formula & space group & case & theory & result \\
\hline
Ta$_2$Ir$_2$Au & P4/mbm, no. 127 & 197Au Mössbauer parameters & DFT (r2SCAN) & quadrupole splitting (QS) at the Au site 1.66 mm/s; electric field gradient V$_{zz}$ at Au 15.6 ×10²¹ V/m²; EFG asymmetry parameter η at the Au site 0.00 \\
IrAuB & Fddd, no. 70 & 197Au Mössbauer parameters & DFT (r2SCAN) & quadrupole splitting (QS) at the Au site 2.27 mm/s; electric field gradient V$_{zz}$ at Au 20.2 ×10²¹ V/m²; EFG asymmetry parameter η at the Au site 0.61 \\
Y$_2$AuAl$_6$Ge$_4$ & R$\bar{3}$m, no. 166 & 197Au Mössbauer parameters & DFT (r2SCAN) & quadrupole splitting (QS) at the Au site 0.89 mm/s; electric field gradient V$_{zz}$ at Au 8.36 ×10²¹ V/m²; EFG asymmetry parameter η at the Au site 0.00 \\
Y$_2$RhIrZn & Imm2, no. 44 & 193Ir Mössbauer parameters & DFT (r2SCAN) & quadrupole splitting (QS) at the Ir site -5.72 mm/s; electric field gradient V$_{zz}$ at Ir -33.7 ×10²¹ V/m²; EFG asymmetry parameter η at the Ir site 0.80 \\
BaIrAl$_6$ & P4/mmm, no. 123 & 193Ir Mössbauer parameters & DFT (r2SCAN) & quadrupole splitting (QS) at the Ir site 1.19 mm/s; electric field gradient V$_{zz}$ at Ir 7.72 ×10²¹ V/m²; EFG asymmetry parameter η at the Ir site 0.00 \\
BaAu$_2$As$_2$ & C2/m, no. 12 & 197Au Mössbauer parameters & DFT (r2SCAN) & quadrupole splitting (QS) at the Au site -0.85 mm/s; electric field gradient V$_{zz}$ at Au -7.84 ×10²¹ V/m²; EFG asymmetry parameter η at the Au site 0.39 \\
Y2IrAuIn4 & Amm2 & 193Ir Mössbauer spectrum & DFT (r2SCAN) & quadrupole splitting (QS) at the Ir site 1.90 mm/s; electric field gradient V$_{zz}$ at Ir 12.3 ×10²¹ V/m²; EFG asymmetry parameter η at the Ir site 0.00 \\
La$_2$AuO$_2$ & I4/mmm, no. 139 & 197Au Mössbauer parameters & DFT (r2SCAN) & quadrupole splitting (QS) at the Au site 3.56 mm/s; electric field gradient V$_{zz}$ at Au 33.5 ×10²¹ V/m²; EFG asymmetry parameter η at the Au site 0.00 \\